Simulation summary

compound  symmetry  case  method  remark  formation enthalpy [eV]
Nb$_2$PtPd$_9$  P4/mmm  neutral Pt-on-Pd antisite defect (Pt$_{Pd}$) (site 3 of 4), 24-atom cell, from the pure elements  rMS-RPBEl  doubtful: it includes the strain energy of another functional's geometry  -0.4
Ti2CuAl  P3m1  neutral Al vacancy (next to 6 Al, 3 Cu and 3 Ti), 32-atom cell, from the pure elements  HSE06  doubtful: it includes the strain energy of another functional's geometry  2.3
Nb$_3$V  Fm$\bar{3}$m  neutral Nb vacancy (Vac$_{Nb}$) (next to 8 Nb), 32-atom cell, V-rich  PBEsol  -  1.7
MgIrAgIn  F-43m  neutral Ag-on-Ir antisite, 32-atom cell, from the pure elements  PET-OMat-S (machine-learned potential)  -  0.2